First-principles data

We ran r²SCAN with semicore states on an In atom (bonded to 5 O at 2.07 to 2.23 Å) in non-crystalline In-Zn oxide of metal composition In:Zn = 5:1 (undefected host, quenched structure no. 5) (remark: such values missed their lab check, which had only other elements; a learned potential made the glass) and found that its ¹¹⁵In C_Q is -166 MHz.
When an In atom (bonded to 6 O at 2.14 to 2.37 Å) in amorphous In-Zn oxide (In:Zn = 1:1) (defect-free, quenched sample 6) is calculated with r²SCAN with semicore states (remark: such values missed their lab check, which had only other elements; a learned potential made the glass), the ¹¹⁵In C_Q is -135 MHz.
We ran LAK on r²SCAN geometries on an In atom (bonded to 6 O; 2.95 Å from the defect) at an O vacancy holding one H (charge +1; as H on metal; the missing O was bonded to 4 In; nearest metals In at 1.9 Å, In at 2.1 Å, In at 2.4 Å, In at 2.6 Å and In at 3.3 Å) in non-crystalline In-Zn oxide of metal composition In:Zn = 2:1 (remark: such values missed their lab check, which had only other elements; a learned potential made the glass) and found that its ¹¹⁵In C_Q is 206 MHz.
When an In atom (bonded to 5 O and 1 H; to 6 O without the defect; 1.95 Å from the defect) at interstitial H (charge -1; as H on metal; nearest metals Zn at 1.7 Å, In at 2.0 Å, Zn at 2.7 Å, In at 2.8 Å and Zn at 2.9 Å) in non-crystalline In-Zn oxide of metal composition In:Zn = 1:2 is calculated with HSE06 on r²SCAN geometries (remark: such values missed their lab check, which had only other elements; a learned potential made the glass; usually not the lowest form at this charge; includes a lasting rearrangement of the glass), the ¹¹⁵In C_Q is 109 MHz.